YCo4B4 (P42/nmc) was studied in DFT-r2SCAN, where its elastic constant (C11) equals 425 GPa, its elastic constant (C12) equals 160 GPa, its elastic constant (C13) equals 115 GPa, its elastic constant (C33) equals 481 GPa, its elastic constant (C44) equals 77.7 GPa and its elastic constant (C66) equals 152 GPa.
AgSn₂Sr (No. 63) was studied in DFT-r2SCAN (remark: elastically unstable), where its elastic constant (C44) equals -17.5 GPa, its elastic constant (C55) equals 38.7 GPa and its elastic constant (C66) equals 20.3 GPa.
Within r²SCAN+rVV10, Rb2SnI6 (Fm-3m) is found to have an elastic constant (C11) of 19.9 GPa, an elastic constant (C12) of 11.9 GPa and an elastic constant (C44) of 10.1 GPa.
Ga8Al (P-1) was studied in DFT-r2SCAN, where its elastic constant (C24) equals -2.1 GPa, its elastic constant (C25) equals -6.7 GPa, its elastic constant (C26) equals -2.8 GPa, its elastic constant (C34) equals 12.1 GPa, its elastic constant (C35) equals -2.2 GPa and its elastic constant (C36) equals -1.7 GPa.
Within r²SCAN+rVV10, Cl₃Y (No. 12) is found to have an elastic constant (C46) of -1.0 GPa.
Ba₂O₈SrV₂ (No. 166) was studied in DFT-r2SCAN, where its elastic constant (C11) equals 114 GPa, its elastic constant (C12) equals 54.0 GPa, its elastic constant (C13) equals 59.8 GPa, its elastic constant (C33) equals 175 GPa, its elastic constant (C44) equals 33.1 GPa and its elastic constant (C14) equals -2.6 GPa.
Within r²SCAN+U, Cu₃MnO₁₄V₄ (No. 1) is found to have an elastic constant (C11) of 93.5 GPa, an elastic constant (C12) of 56.6 GPa, an elastic constant (C13) of 62.2 GPa, an elastic constant (C22) of 92.5 GPa, an elastic constant (C23) of 66.3 GPa and an elastic constant (C33) of 149 GPa.
Within DFT-r2SCAN, Pd₃PtZr₄ (No. 6) is found to have an elastic constant (C46) of 0.6 GPa.
Within DFT-r2SCAN, CuGe₃LaSr (No. 69) is found to have an elastic constant (C11) of 152 GPa, an elastic constant (C12) of 34.0 GPa, an elastic constant (C13) of 45.7 GPa, an elastic constant (C22) of 113 GPa, an elastic constant (C23) of 30.1 GPa and an elastic constant (C33) of 155 GPa.
CoIrNi₂Rh (No. 11) was studied in DFT-r2SCAN, where its elastic constant (C11) equals 357 GPa, its elastic constant (C12) equals 199 GPa, its elastic constant (C13) equals 155 GPa, its elastic constant (C22) equals 339 GPa, its elastic constant (C23) equals 173 GPa and its elastic constant (C33) equals 410 GPa.
B₂MnO₁₆S₄ (No. 14) was studied in r²SCAN+U, where its elastic constant (C46) equals 9.5 GPa.
Within r²SCAN+rVV10, Sb2As (C2/m) is found to have an elastic constant (C44) of 15.9 GPa, an elastic constant (C55) of 6.6 GPa, an elastic constant (C66) of 68.6 GPa, an elastic constant (C15) of 0.3 GPa, an elastic constant (C25) of -1.4 GPa and an elastic constant (C35) of -6.7 GPa.
Within DFT-r2SCAN, Mg4Rh7As6 (Im-3m) is found to have an elastic constant (C11) of 245 GPa, an elastic constant (C12) of 101 GPa and an elastic constant (C44) of 69.1 GPa.
Mg2FeCoGe2 (Ibam) was studied in DFT-r2SCAN, where its elastic constant (C11) equals 144 GPa, its elastic constant (C12) equals 50.1 GPa, its elastic constant (C13) equals 34.0 GPa, its elastic constant (C22) equals 154 GPa, its elastic constant (C23) equals 55.4 GPa and its elastic constant (C33) equals 164 GPa.
Within r²SCAN+rVV10, InAl3Te4 (P63mc) is found to have an elastic constant (C11) of 71.5 GPa, an elastic constant (C12) of 20.3 GPa, an elastic constant (C13) of 8.8 GPa, an elastic constant (C33) of 28.7 GPa and an elastic constant (C44) of 8.5 GPa.
Within DFT-r2SCAN, Ni₃Zn (No. 139) is found to have an elastic constant (C11) of 254 GPa, an elastic constant (C12) of 154 GPa, an elastic constant (C13) of 167 GPa, an elastic constant (C33) of 246 GPa, an elastic constant (C44) of 124 GPa and an elastic constant (C66) of 112 GPa.
S₄SiSn₂ (No. 14) was studied in r²SCAN+rVV10, where its elastic constant (C44) equals 8.9 GPa, its elastic constant (C55) equals 20.3 GPa, its elastic constant (C66) equals 8.9 GPa, its elastic constant (C15) equals -1.7 GPa, its elastic constant (C25) equals -1.7 GPa and its elastic constant (C35) equals -4.9 GPa.
Within DFT-r2SCAN, Fe₂NiSe₄ (No. 12) is found to have an elastic constant (C11) of 71.4 GPa, an elastic constant (C12) of 38.3 GPa, an elastic constant (C13) of 22.6 GPa, an elastic constant (C22) of 108 GPa, an elastic constant (C23) of 36.5 GPa and an elastic constant (C33) of 118 GPa.
Al₂BaMgZn (No. 44) was studied in DFT-r2SCAN, where its elastic constant (C44) equals 41.7 GPa, its elastic constant (C55) equals 42.8 GPa and its elastic constant (C66) equals 30.4 GPa.
Within r²SCAN+U+rVV10, GeMnO₂ (No. 4) (remark: elastically unstable) is found to have an elastic constant (C44) of 7.9 GPa, an elastic constant (C55) of 20.9 GPa, an elastic constant (C66) of -3.7 GPa, an elastic constant (C15) of -0.2 GPa, an elastic constant (C25) of 0.2 GPa and an elastic constant (C35) of 0.1 GPa.
Within DFT-r2SCAN, Mn₃P₂Sr (No. 12) is found to have an elastic constant (C11) of 122 GPa, an elastic constant (C12) of 33.2 GPa, an elastic constant (C13) of 23.5 GPa, an elastic constant (C22) of 113 GPa, an elastic constant (C23) of 34.5 GPa and an elastic constant (C33) of 87.0 GPa.
Within DFT-r2SCAN, Mg₃Pt₂Zn₂ (No. 12) (remark: elastically unstable) is found to have an elastic constant (C44) of 29.5 GPa, an elastic constant (C55) of 29.8 GPa, an elastic constant (C66) of 55.1 GPa, an elastic constant (C15) of -40.7 GPa, an elastic constant (C25) of 42.1 GPa and an elastic constant (C35) of -0.1 GPa.
NaO₆PdSr₃ (No. 167) was studied in DFT-r2SCAN, where its elastic constant (C11) equals 176 GPa, its elastic constant (C12) equals 78.8 GPa, its elastic constant (C13) equals 59.7 GPa, its elastic constant (C33) equals 179 GPa, its elastic constant (C44) equals 55.9 GPa and its elastic constant (C14) equals -0.6 GPa.
Within DFT-r2SCAN, O3-NaS₂Ti is found to have an elastic constant (C11) of 137 GPa, an elastic constant (C12) of 31.6 GPa, an elastic constant (C13) of 33.9 GPa, an elastic constant (C33) of 106 GPa, an elastic constant (C44) of 39.7 GPa and an elastic constant (C14) of 12.6 GPa.
NbPd₄Zn₅ (No. 123) was studied in DFT-r2SCAN, where its elastic constant (C11) equals 238 GPa, its elastic constant (C12) equals 100 GPa, its elastic constant (C13) equals 150 GPa, its elastic constant (C33) equals 166 GPa, its elastic constant (C44) equals 94.4 GPa and its elastic constant (C66) equals 53.1 GPa.
Within DFT-r2SCAN, CaIn₄MnS₈ (No. 160) is found to have an elastic constant (C11) of 101 GPa, an elastic constant (C12) of 58.1 GPa, an elastic constant (C13) of 48.3 GPa, an elastic constant (C33) of 92.4 GPa, an elastic constant (C44) of 14.1 GPa and an elastic constant (C14) of 10.3 GPa.
La2CoNi3P4 (P-4m2) was studied in DFT-r2SCAN, where its elastic constant (C11) equals 229 GPa, its elastic constant (C12) equals 83.4 GPa, its elastic constant (C13) equals 92.8 GPa, its elastic constant (C33) equals 217 GPa, its elastic constant (C44) equals 107 GPa and its elastic constant (C66) equals 71.7 GPa.
NiRhTi₆ (No. 139) was studied in DFT-r2SCAN, where its elastic constant (C11) equals 221 GPa, its elastic constant (C12) equals 111 GPa, its elastic constant (C13) equals 114 GPa, its elastic constant (C33) equals 180 GPa, its elastic constant (C44) equals 82.5 GPa and its elastic constant (C66) equals 69.7 GPa.
Cr₈MoV₂ (No. 12) was studied in DFT-r2SCAN, where its elastic constant (C11) equals 278 GPa, its elastic constant (C12) equals 33.8 GPa, its elastic constant (C13) equals 35.8 GPa, its elastic constant (C22) equals 308 GPa, its elastic constant (C23) equals 33.0 GPa and its elastic constant (C33) equals 282 GPa.
As₂Ba₃Sb₂Zn₂ (No. 12) was studied in r²SCAN+rVV10, where its elastic constant (C44) equals 34.6 GPa, its elastic constant (C55) equals 25.4 GPa, its elastic constant (C66) equals 24.4 GPa, its elastic constant (C15) equals 6.5 GPa, its elastic constant (C25) equals 4.2 GPa and its elastic constant (C35) equals 8.2 GPa.
Pt₅Rh (No. 123) was studied in DFT-r2SCAN, where its elastic constant (C11) equals 398 GPa, its elastic constant (C12) equals 175 GPa, its elastic constant (C13) equals 218 GPa, its elastic constant (C33) equals 342 GPa, its elastic constant (C44) equals 78.3 GPa and its elastic constant (C66) equals 55.9 GPa.
Al₂CoIr₂NiTi₂ (No. 115) was studied in DFT-r2SCAN, where its elastic constant (C11) equals 353 GPa, its elastic constant (C12) equals 97.1 GPa, its elastic constant (C13) equals 178 GPa, its elastic constant (C33) equals 272 GPa, its elastic constant (C44) equals 128 GPa and its elastic constant (C66) equals 47.3 GPa.